First-principles data

According to r2SCAN+rVV10, Rb5KAt6 (C2/m) has a d_NN(K–At) of 3.64 angstrom and a d_NN(Rb–At) of 3.71 angstrom. At the r2SCAN meta-GGA level, Pd7Ge2Te (I4/mmm) shows a d_NN(Pd–Ge) of 2.47 angstrom and a d_NN(Pd–Te) of 2.86 angstrom. According to r2SCAN+rVV10, AgCdCl6Tl (P-31c) has a d_NN(Tl–Cl) of 2.61 angstrom, a d_NN(Cd–Cl) of 2.63 angstrom and a d_NN(Ag–Cl) of 2.72 angstrom. At the r2SCAN meta-GGA level, FeNi2 (Cm) shows a d_NN(Fe–Ni) of 2.46 angstrom and a closest Ni–Ni contact distance of 2.46 angstrom. According to r2SCAN meta-GGA, Ga2Mg2Pt (C2/m) has a d_NN(Pt–Ga) of 2.49 angstrom, a closest Ga–Ga contact distance of 2.51 angstrom, a d_NN(Mg–Ga) of 2.73 angstrom and a d_NN(Mg–Pt) of 2.77 angstrom. According to r2SCAN meta-GGA, BaBeO7P2 (P-1) has a d_NN(P–O) of 1.49 angstrom, a d_NN(Be–O) of 1.61 angstrom and a d_NN(Ba–O) of 2.72 angstrom. At the r2SCAN+U level, CeCuF8Rb2 (P-1) shows a d_NN(Cu–F) of 1.85 angstrom, a d_NN(Ce–F) of 2.15 angstrom and a d_NN(Rb–F) of 2.77 angstrom. At the r2SCAN meta-GGA level, Cu3Sn (I4/mmm) shows a closest Cu–Cu contact distance of 2.70 angstrom and a d_NN(Cu–Sn) of 2.70 angstrom. At the r2SCAN meta-GGA level, FeCo (P21/m) shows a d_NN(Fe–Co) of 2.43 angstrom. At the r2SCAN meta-GGA level, SrPt2CuAl (I-4m2) shows a d_NN(Pt–Al) of 2.53 angstrom, a d_NN(Pt–Cu) of 2.53 angstrom and a d_NN(Sr–Pt) of 3.22 angstrom. At the r2SCAN+rVV10 level, C11H7Br2N5O6 (P-1) shows a closest C–C contact distance of 1.38 angstrom and a d_NN(C–Br) of 1.89 angstrom. At the r2SCAN meta-GGA level, AsLaRu2Si (I4mm) shows a d_NN(Ru–Si) of 2.37 angstrom, a d_NN(Ru–As) of 2.45 angstrom and a d_NN(La–As) of 3.27 angstrom.